First-principles data

transition-state theory on r2SCAN-D4//PBE0-D3(BJ) predicts that the gas-phase reaction Ir(acac)3 + HF → IrF(acac)2 + Hacac (acac: acetylacetonato) (remark: not checked against measurements; the saddle lies below the separated products; the barrier from the reactants' complex may be much higher) has a decadic logarithm of the rate per molecule (s⁻¹) at T = 200 °C with 100 Pa of the co-reactant of -8.2, a decadic logarithm of the rate per molecule (s⁻¹) at T = 300 °C with 100 Pa of the co-reactant of -6.1 and a decadic logarithm of the rate per molecule (s⁻¹) at T = 400 °C with 100 Pa of the co-reactant of -4.7.
DFT (PBEsol) gives the A step (close-packed, with a square microfacet) on the (111) surface of Ir (space group Fm-3m) (unreconstructed, one layer high, from the vicinal (557) surface with terraces 13.3 Å wide) (remark: the same calculation in r2SCAN+rVV10 missed its lab check) a step formation energy E_step per unit cell along the step of 727 meV and a ledge energy per unit length of 268.1 meV/Å.
ωB97M-V//PBE0-D3(BJ) predicts that the gas-phase reaction B(NEt2)3 + H2S → B(NEt2)2(SH) + HNEt2 (remark: not checked against measurements; the barrier from the reactants' complex may be much higher) has a ΔH^‡ at 298 K for one step, referenced to isolated reactants of 69.2 kJ mol⁻¹, an activation Gibbs energy ΔG‡ at 298 K and 1 bar for a single step, with separated reactants as the zero of energy of 117 kJ mol⁻¹, an activation Gibbs energy ΔG‡ at 500 K and 1 bar for a single step, with separated reactants as the zero of energy of 148 kJ mol⁻¹ and an activation Gibbs energy ΔG‡ at 700 K and 1 bar for a single step, with separated reactants as the zero of energy of 178 kJ mol⁻¹.
RPBE ΔSCF on r2SCAN+rVV10 geometries predicts that a surface Ni atom (bonded to 6 Si; 1.4 Å below the surface's top heavy atom; one of 4 alike) of clean NiSi(010) surface (indexed in Pnma with b as the shortest axis) (remark: its lab check passed, but had no case like this; the thin slab distorts; the surface is metastable, as it has a lower form; its calibration, in a metal, may not carry over) has an E_B(Ni 2p3/2) (E_F = 0, calibrated to one experimental line) of 853.43 eV.
harmonic transition-state theory on rev-vdW-DF2 predicts that BHBr2(ads) → BBr2(ads) + H(ads) on the Mo(111) surface (remark: this method missed its lab check on barriers; only an estimate, as no saddle converged; a reactant or product has no intact minimum; further bonds break past the saddle) has a log10 k_f(200 °C) in s⁻¹ of 6.7, a log10 k_f(300 °C) in s⁻¹ of 7.8, a log10 k_f(400 °C) in s⁻¹ of 8.7 and a log10 of the reactive sticking coefficient at 300 °C of 0.0.
r2SCAN on r2SCAN+rVV10 geometries predicts that a surface Cu atom (bonded to 9 Cu, and to Ta of the adsorbate; level with the adsorbate-free surface's top heavy atom) beside intact adsorbed TaF5 on bare Cu(111) (coverage 1.14 per nm²) has an initial-state Bader charge of Cu (no core hole) of -0.18 e and a Bader charge on Cu in the core-hole state, including the charge of the hole of 0.29 e.
HSE06 on r2SCAN geometries predicts that an O atom (bonded to 1 Ga and 3 Zn; 2.72 Å from the defect) at interstitial H (charge -1; as H on metal; nearest metals In at 1.7 Å, Zn at 2.4 Å, Zn at 2.4 Å, Zn at 2.5 Å and In at 2.8 Å) in amorphous InGaZnO_x (In/Ga/Zn molar ratio 3/1/2) (remark: such values missed their lab check; a learned potential made the glass; usually not the lowest form at this charge) has a C_Q(¹⁷O) of -1.93 MHz.
transition-state theory with Eckart tunneling on PW6B95-D3(BJ)//ωB97X-D3(BJ) gives the protonolysis reaction AlH(CH3)2(g) + CH3OH(g) → AlH(CH3O)(CH3)(g) + CH4(g) (remark: the same calculation in ωB97M-V missed its lab check on rates; overstated, as the saddle lies below the reactants) a log10 k_HPL at 100 °C (k in cm³/molecule/s) of -12.2, a log10 k_HPL at 200 °C (k in cm³/molecule/s) of -12.6, a log10 k_HPL at 300 °C (k in cm³/molecule/s) of -12.8 and a log10 k_HPL at 400 °C (k in cm³/molecule/s) of -13.0.
PBE0-D3(BJ)//ωB97X-D3(BJ) gives the gas-phase dissociative ionization e⁻ + SiF2ClI → SiF2I + Cl⁺ + 2 e⁻ (remark: not checked against measurements) a thermochemical onset at 0 K of 17.63 eV.
harmonic transition-state theory on RPBE//rev-vdW-DF2 predicts that Al–ligand bond cleavage in adsorbed Al(CH3CH(CH2)CH3)3Cl yielding surface-bound Al(CH3CH(CH2)CH3)2Cl and CH3CH(CH2)CH3 fragments on Al-terminated RuAl(100) (remark: only an estimate, as no saddle converged) has a log10 k_f(200 °C) in s⁻¹ of 7.1, a log10 k_f(300 °C) in s⁻¹ of 8.3, a log10 k_f(400 °C) in s⁻¹ of 9.1 and a log10 of the reverse rate coefficient in s⁻¹ per surface site at 300 °C, for unit coverages of the reacting species of 5.4.
HISS gives Mg on the Ga site in β-Ga2O3 (space group C2/m) (on the Ga site with 6 O neighbours at a mean 2.00 Å, net spin 1 μB at charge 0 and 0 μB at charge -1) (remark: the host also self-traps holes; this level is far from its measurements; such values missed their lab check) a vertical emission energy for recombination of a valence band hole with the defect in charge state -1 of 0.06 eV and a vertical hole photoionization energy of the defect in charge state 0 of 2.97 eV.
r2SCAN+rVV10 predicts that the Ru(0001)/w-Al0.86Sc0.14N(0001)/Ru(0001) junction in short circuit (8 cation planes thick, ordered alloy with zigzag chains of the rarer cation, hcp Ru strained to fit the film, abrupt single-domain model, at the interface that the polarization points toward) (remark: not checked against measurements) has a density of atomic contacts across the interface between film-side Al and electrode-side Ru of 19.7 per nm², a shortest contact distance between film Al and electrode Ru atoms of 2.58 Å, an average Al–Ru contact length (Al in the film, Ru in the electrode) of 2.80 Å, a density of atomic contacts across the interface between film-side N and electrode-side Ru of 1.6 per nm², a shortest contact distance between film N and electrode Ru atoms of 2.59 Å and an average N–Ru contact length (N in the film, Ru in the electrode) of 2.59 Å.
HSE06 hybrid DFT gives Au on Si's site next to N on Si's site in diamond cubic Si (space group Fd-3m) (charge -1, spin 1/2, about Cs symmetry, nucleus: Si with 4 Si at 2.31 to 2.36 Å, 3.83 Å from the atom with the most spin, mean of 2 alike) (remark: the isotropic part lacks core polarization) an A_iso(²⁹Si) of -19.2 MHz and a silicon-29 dipolar hyperfine coupling constant (A∥ − A_iso)/2 of -2.50 MHz.
r2SCAN molecular dynamics predicts that the Al PKA in Al2O3 (corundum structure, bonded to 6 O, 190-atom cell at 0 K, kicked along [0.57 0.43 -1 -0.31], 3° from pointing at a bonded neighbour, on a line that passes 0.1 Å from the O atom 1.9 Å ahead, one trajectory after a recoil of 39.1 eV) has a potential energy increase ΔU with respect to the ideal lattice after 3.37 fs of 6.53 eV, a potential energy increase ΔU with respect to the ideal lattice after 4.73 fs of 14.55 eV, a potential energy increase ΔU with respect to the ideal lattice after 7.75 fs of 12.55 eV, a potential energy increase ΔU with respect to the ideal lattice after 10.98 fs of 13.53 eV, a potential energy increase ΔU with respect to the ideal lattice after 15.8 fs of 21.20 eV and a potential energy increase ΔU with respect to the ideal lattice after 24.09 fs of 20.16 eV.
harmonic transition-state theory on optB88-vdW//rev-vdW-DF2 predicts that the reaction CO* → C* + O* on Si-terminated C54-TiSi2(111) (remark: the same calculation in rev-vdW-DF2 missed its lab check on barriers; the surface itself rearranges; a much lower path may exist; only an estimate, as no saddle converged) has a log10 k_f(200 °C) in s⁻¹ of 2.1, a log10 k_f(300 °C) in s⁻¹ of 3.8, a log10 k_f(400 °C) in s⁻¹ of 5.0, a log10 of the reverse rate coefficient in s⁻¹ per surface site at 300 °C, for unit coverages of the reacting species of -4.7 and a log10 of the reactive sticking coefficient at 300 °C of -1.2.
ωB97M-V//ωB97X-D3(BJ) predicts that gaseous Ru(MeCp)H⁻ (anion of: hydrido(methylcyclopentadienyl)ruthenium) (remark: a ground state's spin is unsure) has a ground-state 2S + 1 value of 2.